Simulation summary

formula & space group & system & functional & remark & result & expt. \\
\hline
RuIrCo3 & I4mm & - & MACE-MPA-0 (machine-learned potential) & - & formation energy per atom 0.09 eV atom⁻¹ & - \\
SrAu5 & P6/mmm & - & revPBE & - & DOS within ~0.4 eV of E_F 0.357 states/eV per atom & - \\
PtGe2 & Pnnm & (010) surface, 6.2 Å film & r2SCAN meta-GGA & - & E_vac − E_F 4.75 eV & - \\
Mg3Au & P63/mmc & - & GGA-PBEsol & - & lattice parameter along the a axis 4.646 Å; unit-cell edge length c 8.495 Å; crystal density 5.644 g cm⁻³; mean distance to the closest neighbouring atom 2.729 Å; smallest interatomic separation 2.682 Å & a = 4.64 Å (hP8) \\
Si7C & P-43m & neutral interstitial Cu atom (Cu_{i}), cell size N_atoms = 32 & SCAN & - & DOS within ~0.4 eV of E_F 0.132 states/eV per atom & - \\
TiCrN2 & P4/mmm & (110) facet, 6.2 Å thick film & HSE06 hybrid DFT & - & magnetic moment 0.77 μ_B/atom & - \\
MgTiO3 & - & sheet & HSE06 hybrid DFT & - & theoretical maximum bandgap in the neighbourhood of the Fermi energy 5.037 eV; theoretical energy gap between occupied and unoccupied states 5.037 eV & - \\
Ti4TaMo2Al9 & Pmmm & - & MACE-MPA-0 (machine-learned potential) & - & V/N 15.7 Å3/atom & - \\
CoCu4 & C2/m & (100) facet, 7.3 Å thick film & GGA-PBEsol & - & E_vac − E_F 4.80 eV & - \\
In4AlP3As2 & R3m & - & PET-OMat-S (machine-learned potential) & - & V/N 26.5 Å3/atom & - \\
face-centered cubic Cu & - & (001) facet, 5.5 Å thick film & PBEsol+D3(BJ) & doubtful: it includes the strain energy of another functional's geometry & surface energy γ 2.94 J/m2 & Cu (Fm-3m): mean surface energy = 1.67 J/m² (solid-vapour, used for boundary data at 1065 C) \\
MoP & P63/mmc & C replacing P (CP), 25% C doping & GGA-PBEsol & - & DOS within ~0.4 eV of E_F 0.423 states/eV per atom & - \\